First-principles data

We ran r2SCAN+rVV10 on monoclinic zirconia(111̄) on a bcc tantalum(100) substrate (remark: an idealized interface; this method failed its lab check) and found that its inverse interface capacitance with relaxed ions is -0.5 m²/F and its added equivalent oxide thickness with relaxed ions is -0.2 Å.
When tetragonal lanthanum oxychloride (001) on a fcc copper(100) substrate is calculated with r2SCAN+rVV10 (remark: an idealized interface; this method failed its lab check), the inverse interface capacitance with relaxed ions is 0.0 m²/F and the added equivalent oxide thickness with relaxed ions is 0.0 Å.
We ran r2SCAN+rVV10 on tetragonal hafnium oxide (101) on a hexagonal cobalt(0001) substrate (remark: it rests on a soft mode; an idealized interface; this method failed its lab check) and found that its inverse interface capacitance with relaxed ions is 0.7 m²/F and its added equivalent oxide thickness with relaxed ions is 0.2 Å.
When Pnma SrZrO3(010) on I41/amd Mo2N(001) is calculated with r2SCAN+rVV10 (remark: it rests on a soft mode; an idealized interface; this method failed its lab check), the inverse interface capacitance with relaxed ions is -0.4 m²/F and the added equivalent oxide thickness with relaxed ions is -0.1 Å.
When cubic strontium fluoride (111) on a fcc nickel(111) substrate is calculated with r2SCAN+rVV10 (remark: an idealized interface; this method failed its lab check), the inverse interface capacitance with relaxed ions is -0.5 m²/F and the added equivalent oxide thickness with relaxed ions is -0.2 Å.
We ran r2SCAN+rVV10 on cubic lanthanum hafnate (110) on a fcc gold(111) substrate (remark: an idealized interface; this method failed its lab check) and found that its inverse interface capacitance with relaxed ions is 3.8 m²/F and its added equivalent oxide thickness with relaxed ions is 1.3 Å.
We ran r2SCAN+rVV10 on cubic magnesium aluminate (100) on a cubic ruthenium aluminide (100) substrate (remark: an idealized interface; this method failed its lab check) and found that its inverse interface capacitance with relaxed ions is -0.7 m²/F and its added equivalent oxide thickness with relaxed ions is -0.2 Å.
We ran r2SCAN+rVV10 on monoclinic hafnium oxide (101̄) on a bcc molybdenum(110) substrate (remark: an idealized interface; this method failed its lab check) and found that its inverse interface capacitance with relaxed ions is -0.4 m²/F and its added equivalent oxide thickness with relaxed ions is -0.1 Å.
We ran r2SCAN+rVV10 on orthorhombic Si₂CN₄(100) on a fcc palladium(111) substrate (remark: an idealized interface; this method failed its lab check) and found that its inverse interface capacitance with relaxed ions is -1.9 m²/F and its added equivalent oxide thickness with relaxed ions is -0.7 Å.
When tetragonal lanthanum oxyfluoride (001) on a fcc rhodium(100) substrate is calculated with r2SCAN+rVV10 (remark: an idealized interface; this method failed its lab check), the inverse interface capacitance with relaxed ions is 0.5 m²/F and the added equivalent oxide thickness with relaxed ions is 0.2 Å.
When rhombohedral yttrium oxyfluoride (0001) on a bcc tantalum(100) substrate is calculated with r2SCAN+rVV10 (remark: an idealized interface; this method failed its lab check), the inverse interface capacitance with relaxed ions is -0.7 m²/F and the added equivalent oxide thickness with relaxed ions is -0.2 Å.
When orthorhombic lanthanum scandate (100) on a cubic FeCo(110) substrate is calculated with r2SCAN+rVV10 (remark: an idealized interface; this method failed its lab check), the inverse interface capacitance with relaxed ions is 0.2 m²/F and the added equivalent oxide thickness with relaxed ions is 0.1 Å.
When hexagonal beryllium oxide (101̄0) on a fcc palladium(100) substrate is calculated with r2SCAN+rVV10 (remark: an idealized interface; this method failed its lab check), the inverse interface capacitance with relaxed ions is -1.1 m²/F and the added equivalent oxide thickness with relaxed ions is -0.4 Å.
When P-3m1 Ca(OH)2(0001) on P63/mmc Ru(0001) is calculated with r2SCAN+rVV10 (remark: an idealized interface; this method failed its lab check), the inverse interface capacitance with relaxed ions is -11.3 m²/F and the added equivalent oxide thickness with relaxed ions is -3.9 Å.
When tetragonal lanthanum oxychloride (001) on a bcc niobium(110) substrate is calculated with r2SCAN+rVV10 (remark: an idealized interface; this method failed its lab check), the inverse interface capacitance with relaxed ions is -1.1 m²/F and the added equivalent oxide thickness with relaxed ions is -0.4 Å.
When cubic barium fluoride (111) on a fcc aluminum(111) substrate is calculated with r2SCAN+rVV10 (remark: an idealized interface; this method failed its lab check), the inverse interface capacitance with relaxed ions is -0.1 m²/F and the added equivalent oxide thickness with relaxed ions is 0.0 Å.
We ran r2SCAN+rVV10 on hafnium oxide (011) (Pbca) on a hexagonal tungsten carbide (112̄0) substrate (remark: an idealized interface; this method failed its lab check) and found that its inverse interface capacitance with relaxed ions is 0.1 m²/F and its added equivalent oxide thickness with relaxed ions is 0.0 Å.
When cubic zirconia(110) on a fcc nickel(110) substrate is calculated with r2SCAN+rVV10 (remark: it rests on a soft mode; an idealized interface; this method failed its lab check), the inverse interface capacitance with relaxed ions is 1.1 m²/F and the added equivalent oxide thickness with relaxed ions is 0.4 Å.
We ran r2SCAN+rVV10 on ferroelectric orthorhombic zirconia(110) on a fcc silver(110) substrate (remark: an idealized interface; this method failed its lab check) and found that its inverse interface capacitance with relaxed ions is 1.2 m²/F and its added equivalent oxide thickness with relaxed ions is 0.4 Å.
We ran r2SCAN+rVV10 on hafnium oxide (011) (Pbca) on a tetragonal titanium aluminide (101) substrate (remark: an idealized interface; this method failed its lab check) and found that its inverse interface capacitance with relaxed ions is -0.5 m²/F and its added equivalent oxide thickness with relaxed ions is -0.2 Å.
When tetragonal zirconia(001) on a hexagonal ruthenium(101̄1) substrate is calculated with r2SCAN+rVV10 (remark: an idealized interface; this method failed its lab check), the inverse interface capacitance with relaxed ions is 0.5 m²/F and the added equivalent oxide thickness with relaxed ions is 0.2 Å.
We ran r2SCAN+rVV10 on rhombohedral aluminum fluoride (011̄2) on a cubic tantalum nitride (100) substrate (remark: an idealized interface; this method failed its lab check) and found that its inverse interface capacitance with relaxed ions is -2.6 m²/F and its added equivalent oxide thickness with relaxed ions is -0.9 Å.
When hafnium oxide (001) (Pbca) on an orthorhombic nickel monosilicide (001) substrate is calculated with r2SCAN+rVV10 (remark: an idealized interface; this method failed its lab check), the inverse interface capacitance with relaxed ions is -0.1 m²/F and the added equivalent oxide thickness with relaxed ions is 0.0 Å.
We ran r2SCAN+rVV10 on cubic carbon(100) on a fcc palladium(100) substrate (remark: an idealized interface; this method failed its lab check) and found that its inverse interface capacitance with relaxed ions is -2.0 m²/F and its added equivalent oxide thickness with relaxed ions is -0.7 Å.